Computed values

We ran ωB97M-V/SMD//B3LYP-D4 on the breaking of the Ti-O bond in a cluster model of TiO₂, Ti(OH)₂F-OTi(OH)₃, on reaction with HCl in the aqueous phase (3 further explicit waters, etchant at 1 mol/L, its parts already together, a second alternative to the lowest path found, a path on which the metal first binds the new group) (remark: this method missed its lab check; the metal has fewer neighbors than in many solids, so may react far more easily than its film; the metal may hold too few waters; ωB97M-V's barriers on metals are below measured ones; forms with a further bridge, which can be much lower, were left out) and found that its Gibbs free energy of activation ΔG‡ at 25 °C for the greatest climb from the reactants or any previously reached minimum is 45.0 kJ/mol.